{"compound": "RhSe2Cl7", "space_group": "P21/c", "method": "DFT-HSE06", "calculated Eg [eV]": 3.24}
{"compound": "Ba3Sn2", "space_group": "P43212, no. 96", "method": "HSE06 with spin-orbit coupling", "calculated Eg [eV]": 0.71}
{"compound": "double perovskite La2NiRuO6", "method": "r2SCAN+U", "calculated Eg [eV]": 0.26}
{"compound": "Ba3VO5", "space_group": "I4/mcm, no. 140", "method": "DFT-HSE06", "calculated Eg [eV]": 2.50}